r2SCAN ΔSCF on r2SCAN+rVV10 geometries predicts that a surface Ga atom (bonded to 3 As, and to C of the adsorbate; 0.1 Å below the adsorbate-free surface's top heavy atom) beside the adsorbed product of the step AlMe3 → AlMe2* + Me* on pristine GaAs(110) (θ = 0.74 nm⁻²) (remark: its lab check passed, but had no case like this; the product may have lower forms) has a core-level Ga 2p3/2 binding-energy shift (relative to the substrate's own line) of -0.34 eV, an initial-state part of the Ga 2p3/2 shift (relative to the substrate's own line) of -0.65 eV and a final-state (screening) part of the Ga 2p3/2 shift (relative to the substrate's own line) of 0.31 eV.

harmonic transition-state theory on rev-vdW-DF2 predicts that the elementary step RhCl3* → RhCl2* + Cl* on Si-covered Rh(111) with 9.9 preadsorbed Si atoms per nm² (cell cross-section 1.01 nm^2) (remark: this method missed its lab check on clean surfaces' barriers; a bond is so stretched that an adsorbate may be little more than its pieces; it may split as it lands; may be too fast, as any rise to the separated fragments isn't counted) has a log10 of the forward rate constant in s⁻¹ (200 °C) of 9.9, a log10 of the forward rate constant in s⁻¹ (300 °C) of 10.3 and a log10 of the forward rate constant in s⁻¹ (400 °C) of 10.6.

r2SCAN+rVV10//rev-vdW-DF2 gives TaBr5(ads) → TaBr4(ads) + Br(ads) on Al-terminated Al3Ta(110), C2H5-precovered at 5.0 nm⁻² (cell cross-section 1.4 nm^2) (remark: the same calculation in rev-vdW-DF2 missed its lab check on clean surfaces' barriers; the layer rearranges into a higher form than its reference, and a lower one may exist) an activation barrier from the adsorbed reactant of 0.60 eV and an energy of the transition state relative to the gas-phase reactant of 0.04 eV.

PBEsol predicts that an ordered alloy with Bi on 1 of 16 Ge sites in Ge in Fd-3m (neutral Ge15Bi cell of symmetry F-43m, in tension along [111], other stresses relaxed) has a true tensile stress (at 15% tensile strain) of 10.5 GPa, a true tensile stress (at 17.5% tensile strain) of 10.9 GPa and a true tensile stress (at 20% tensile strain) of 10.5 GPa.

LAK on r2SCAN geometries gives an O atom (bonded to 4 In; 3.17 Å from the defect) at an O vacancy with one H 2.6 Å away (charge -1; as H on metal; the missing O was bonded to 3 In; the metals nearest to the vacant site are In at 1.6 Å, In at 2.2 Å, In at 2.5 Å, In at 2.8 Å and Ga at 3.0 Å) in amorphous indium-gallium oxide (3:1 In:Ga) (remark: such values missed their lab check; a learned potential made the glass; it may ionize in a larger cell; metals trap two of the electrons, and in HSE06 such forms are almost never as stable as charge +1) a quadrupole coupling C_Q of ¹⁷O of 3.41 MHz.

HSE06-D3//r2SCAN+rVV10 gives TaCl5 adsorbed on hydroxylated wurtzite ZnO(0001), with 5.6 bridging OH per nm² (coverage 0.92 per nm², reacted: split into TaCl4 (on O and Zn) and Cl (on Zn), 1 Ta-Cl bond opened) (remark: not checked against measurements; the slab has an unscreened polarization field; other products may be lower) a reactive adsorption energy from the gas (negative if exothermic) of -5.38 eV.

r2SCAN gives an O atom (neighbours Ga at 1.84 Å (which has 4 O), In at 2.03 Å (6 O), In at 2.08 Å (5 O); 2.5 Å from the defect) at interstitial H (charge -1; as H on metal; nearest metals In at 1.8 Å, In at 2.2 Å, In at 2.5 Å, Ga at 3.0 Å and Ga at 3.2 Å) in amorphous indium-gallium oxide (1:1 In:Ga) (remark: such values missed their lab check; a learned potential made the glass; usually not the lowest form at this charge) a quadrupole coupling C_Q of ¹⁷O of 3.64 MHz and a field-gradient asymmetry η of 0.57.

HSE06 on r2SCAN+rVV10 geometries predicts that wurtzite GaN with Li on 12.5% of the cation sites and Ti on 25% of the cation sites (stress-free, one quasi-random Ga30Ti12Li6N48 cell, uniform polarization reversal through the layered hexagonal structure) has a calculated band gap (at the transition state) of 2.29 eV.